{"formula": "GeH₄ oxidative addition at the iridium center of Ir(acac)(CO)₂ yielding IrH(GeH₃)(acac)(CO)₂ in the gas phase", "case": "acac: acetylacetonate", "xc": "ωB97X-D3(BJ)", "reaction entropy ΔSr (298 K, 1 bar) [J/(mol K)]": -133.3, "change in zero-point energy on reaction [kJ mol⁻¹]": 5.7}
{"formula": "monoclinic HfO₂", "case": "calcium–nitrogen defect pair (Ca_Hf–N_O), charge +2, spin 1/2, on the O site with 3 Hf at a mean 2.08 Å, about C1 symmetry, nucleus: Hf with 6 O at 2.01 to 2.24 Å, 3.14 Å from the atom with the most spin", "xc": "DFT-HSE06", "remark": "the isotropic part lacks core polarization", "smallest-magnitude principal value of the ¹⁷⁷Hf hyperfine tensor [MHz]": 18.5, "¹⁷⁷Hf HFC principal value Aii (second largest in magnitude) [MHz]": 18.9, "largest-magnitude principal value of the ¹⁷⁷Hf hyperfine tensor [MHz]": 26.2}
{"formula": "4H-SiC", "sg": "#186", "case": "scandium–carbon defect pair (Sc_Si–Cᵢ), Si(k) site, total magnetization 0 μ_B (q = +1) and 1 μ_B (q = 0)", "xc": "HISS", "remark": "this method missed its lab check", "(+/0) charge transition level above the VBM [eV]": 1.81, "(+/0) charge transition level below the CBM [eV]": 1.87}
{"formula": "Ti₂AlN", "sg": "#194", "case": "interstitial manganese", "xc": "RPBE on r²SCAN geometries", "local magnetic moment on Mn [μB]": 1.96}
{"formula": "ZrO₂ (polar orthorhombic Pca2₁) doped with Er on 6.25% of the cation sublattice and charge-balanced by vacancies on 1.56% of O sites", "case": "(111)-oriented film at +2% epitaxial strain, biaxial, one Zr₃₀Er₂O₆₃ special quasirandom structure, uniform switching in which polar layers become spacers and vice versa", "xc": "DFT (LDA)", "remark": "the same calculation in r2SCAN+rVV10 missed its lab check; real films switch at far lower fields", "intrinsic switching field from the maximum slope of the energy path, forward [MV/cm]": 4.9, "Ec,int from the path's maximum slope, backward direction [MV/cm]": 4.6}
{"formula": "Ga₃AlP₄", "sg": "#215", "case": "gallium-site antimony, ordered alloy, elemental reference states for all atomic chemical potentials", "xc": "rev-vdW-DF2 with HSE06 band edges", "remark": "not checked against measurements", "defect formation energy E^f for a mid-gap Fermi level [eV]": 2.83, "thermodynamically stable charge state at EF = E_VBM + Eg/2 [e]": 1}
{"formula": "HfS2 (P-3m1) with Ta on 2.08% of the Hf sites (3.1×10²⁰ cm⁻³)", "case": "bulk layered crystal, periodic array of neutral dopants, at the undoped r2SCAN+rVV10 lattice, no spin-orbit coupling", "xc": "TASK on r²SCAN+rVV10 geometries", "remark": "not checked against measurements", "VBM shift upon doping, with host-core alignment [eV]": 0.000, "band-unfolding weight of the VBM state [%]": 100, "Ta character at the top of the valence band [%]": 0.0, "exchange splitting of the valence band maximum (minority minus majority spin) [eV]": 0.001, "CBM shift upon doping, with host-core alignment [eV]": -0.032, "Bloch character retained by the conduction band edge [%]": 61}
{"formula": "a single Pd adatom on Si(100)-(2×1), with one H on each dimer atom", "xc": "HSE06+D3(BJ)//r²SCAN+rVV10", "remark": "the same calculation in r2SCAN+rVV10 missed its lab check on metal adatoms; the adatom is metastable, as it's lower once it enters or rearranges the surface", "adsorption energy relative to the free atom (negative = bound) [eV]": -3.072}
{"formula": "sulfur-substituted ZnO in the layered hexagonal structure held planar, with 4.17% of anion sites occupied by S", "case": "fully relaxed Zn₄₈O₄₆S₂ supercell", "xc": "r²SCAN+rVV10", "unit-cell volume per cation site [Å^3]": 23.00, "c/a ratio": 1.320}
{"formula": "amorphous In-Ga-Zn-O (In:Ga:Zn = 2:3:1)", "case": "O atom (bonded to 4 In; to 3 In without the defect; 3.36 Å from the defect) at an O vacancy (charge 0; the missing O was bonded to 2 In, 1 Ga and 1 Zn; nearest metals In at 1.9 Å, Ga at 2.2 Å, Zn at 2.4 Å, In at 2.8 Å and Ga at 3.5 Å)", "xc": "LAK on r²SCAN geometries", "remark": "such values missed their lab check; a learned potential made the glass", "C_Q(¹⁷O) [MHz]": 2.07}
{"formula": "reaction of adsorbed Ni(CH₂CHCH₂)₂ with adsorbed H to form adsorbed Ni(CH₂CHCH₂) and adsorbed CH₃CHCH₂ on the Al-terminated (101̄1) facet of Ni₂Al₃", "xc": "RPBE//rev-vdW-DF2", "remark": "this method puts whole depositions too far uphill", "energy change of the surface reaction, each species adsorbed on its own [eV]": -1.00}
{"formula": "Ag3Sn", "sg": "Pmmn", "case": "D0a structure, axes b < c < a, in shear on (010) along [001], other stresses relaxed", "xc": "DFT-r2SCAN", "bond distance r_Ag–Sn (bond with the largest elongation, shear strain 0%) [Å]": 2.994, "bond distance r_Ag–Sn (bond with the largest elongation, shear strain 1.4%) [Å]": 3.016, "bond distance r_Ag–Sn (bond with the largest elongation, shear strain 3.5%) [Å]": 3.063, "bond distance r_Ag–Sn (bond with the largest elongation, shear strain 7%) [Å]": 3.144, "bond distance r_Ag–Sn (bond with the largest elongation, shear strain 8.8%) [Å]": 3.187, "bond distance r_Ag–Sn (bond with the largest elongation, shear strain 9.6%) [Å]": 3.214}